First-principles data

* Ir2NiO6 (space group P4_2/mnm), (100) surface plane, film 4.4 angstroms in thickness: LDA calculated energy band gap 0.00 eV
* Ga3N2P (space group P31m), (10-10) surface, 5.1 Å film: HSE06 IP 6.23 eV
* Ta7W5 (space group Cmmm): r2SCAN a-axis length 6.479 Å, unit-cell parameter b 19.56 Å, c-axis length 3.222 Å
* Zr5C4N (space group Immm), (010) surface, 9.3 Å film: LDA N(E) within ~0.2 eV of EF 0.241 states/eV per atom
* BaSrIr2Rh4In8 (space group P2/m): PBEsol polycrystalline longitudinal sound velocity 3.769 km s⁻¹, polycrystalline shear wave velocity 2.118 km s⁻¹, elastic Debye temperature θD 252.2 K
* CuBi3O6 (space group P2/m), (110) surface plane, film 12.6 angstroms in thickness: HSEsol IP 6.03 eV
* cubic Mg2Ge, Au substituting for Mg (Au_{Mg}), 1/16 substitution: r2SCAN (remark: doubtful: the moment doesn't fit the electron count, so bands are partly filled on this k-mesh) net μ_spin per cell 0.777 Bohr magnetons, largest atomic spin magnetic moment 0.073 Bohr magnetons
* In2Ga4PAs5 (space group Cm), neutral missing In atom (v_{In}) (next to 2 As and 2 P), 36-atom simulation cell, with respect to the elemental phases: r2SCAN E_f 4.05 eV
* MgYPdAu (space group F-43m), (110) surface plane, film 11.9 angstroms in thickness: r²SCAN+SOC work function Φ 3.39 eV
* Hg5S3Se2 (space group C2), Cl substituting for S (Cl_{S}) (site 2 of 2), 11.1% Cl-doped: HSE06 calculated E_gap (HOMO-LUMO) 0.000 eV
* BaGeAs2 (space group I-42d): r2SCAN E_f -0.72 eV atom⁻¹
* L12 TiRh3, Bi substituting for Ti (Bi_{Ti}), 25% Bi-doped: r2SCAN N(E) within ~0.4 eV of EF 0.732 states/eV per atom